Computed values

| Crystal | Space group | Theory | Bulk over shear modulus | Longitudinal sound speed [km/s] | Transverse sound speed [km/s] | Mean sound speed [km/s] | Debye temperature [K] | Minimum lattice thermal conductivity [W/(m K)] |
|---|---|---|---|---|---|---|---|---|
| Ba4AgTa3O12 | Im-3m, #229 | DFT (r2SCAN) | 2.20 | 5.41 | 2.88 | 3.22 | 392 | 1.0 |
| Ba(O2)F3 | P-1, #2 | r2SCAN+rVV10 | 2.12 | 2.81 | 1.51 | 1.69 | 197 | 0.50 |